With rev-vdW-DF2, we obtain for the formation of AlH(CH3)* and CH3* from AlH(CH3)2* on the Al/Rh-terminated (110) facet of RhAl already carrying 15.8 Rh adatoms per nm² (in-plane cell area 1.01 nm²) (remark: this method puts whole depositions too far uphill; a bond is so stretched that an adsorbate may be little more than its pieces; a pose with a barely broken bond is lower; an adsorbed state may be short-lived; it may split as it lands) an energy change of the surface reaction, each species adsorbed on its own of -0.45 eV. Calculations on initially bare tetragonal SrTiO3(001), TiO2-ended, after adsorbing 0.8 HF per nm² (1.21 nm² cell) with r²SCAN+rVV10 yield a total number of ruptured back bonds in the cell of 0. With HSE06, we obtain for an N vacancy near the interface of Si3N4 on the polar faces of Al0.25Ga0.75N (5.0 Å into the amorphous Si3N4 from interface 1, the metal face, (0001), of Al0.25Ga0.75N against Si3N4, total charge +1, reaction: among the atoms of the N vacancy + H2, a step that breaks Si-N, Si-N and H-H and forms H-Si, N-Si, Si-H, Si-H and Si-N) (remark: one path at one site in one model; a more direct path may be much lower; the top is that of the reactants' approach, before the bond breaks; not checked against measurements) a barrier for the forward reaction of 0.51 eV and an Ea,rev of 3.54 eV. With ωB97X-D3(BJ), we obtain for the reactant complex of the gas-phase insertion Si(CH3)3(N(CH3)2) + GeH2 → CH3GeH2Si(CH3)2N(CH3)CH3 (spin singlet) a length of the Si–C bond that is cleaved in the reaction of 1.86 Å, a Mayer bond order of the Si–C bond broken in the reaction of 1.19, a silicon–germanium distance for the bond that the reaction forms of 3.17 Å, a Mayer bond order (MBO) of the Si–Ge bond created during the reaction of 0.04, a germanium–carbon distance for the bond that the reaction forms of 3.45 Å and a Mayer bond order (MBO) of the Ge–C bond created during the reaction of 0.00. Calculations on As on Ga's site next to Ga on As's site in zinc-blende GaAs [F-43m] (charge +1, spin 1/2, about Cs symmetry, nucleus: Ga with 3 Ga at 2.39 to 2.49 Å and 1 As at 2.52 Å, part of the defect and with the most spin) with HSE06 (remark: probably depends on the cell's size; sensitive to the k-mesh) yield an atomic spin population (Voronoi partitioning) of 0.232 electrons, an integrated s spin density inside the atomic PAW sphere of -0.002 electrons, a p-projected spin magnetization within the atom's PAW sphere of 0.200 electrons and a d-projected spin magnetization within the atom's PAW sphere of 0.010 electrons. Calculations on SiH2I2 on Si-terminated C54 TiSi2(111) with 8.8 preadsorbed Br atoms per nm² (in-plane cell area 1.36 nm²) with RPBE//rev-vdW-DF2 (remark: the same calculation in rev-vdW-DF2 missed its lab check on clean surfaces; the surface itself rearranges; the layer rearranges into a lower form than its reference; a pose with a barely broken bond is lower; an adsorbed state may be short-lived; it may split as it lands; the layer has a lower arrangement that the search missed; the search may have missed a lower arrangement of the layer; may include a further rebuilding of the surface; the layer is metastable; it binds differently on the clean surface) yield a change in adsorption energy relative to the clean surface (positive = weaker binding) of -0.13 eV. Calculations on Ni(cyclo[CCHCHCHCH])(NO)* dissociation on Al-terminated NiAl(100) (forming Ni(NO)* + cyclo[CCHCHCHCH]*) with r²SCAN+rVV10//rev-vdW-DF2 (remark: the same calculation in rev-vdW-DF2 missed its lab check; an adsorbate's ring lies on the surface, and has nearly left its metal; a lower path, on which other bonds change too, may exist) yield a transition-state energy relative to the adsorbed reactant of 0.93 eV. With ωB97M-V//r²SCAN+rVV10, we obtain for the etch step CH3Cl(g) → CH3 (on 1 O) + Cl (on 1 Ti), with the surface's Ti-O parted (CH3Cl breaking its C-Cl bond) on bare anatase TiO2(001) (1.28 nm² cell) (remark: not checked against measurements; the surface is metastable, as it has a lower form) an E_ads before reaction (negative = bound) of -0.59 eV and a reaction energy referenced to the separated reactants of -1.45 eV.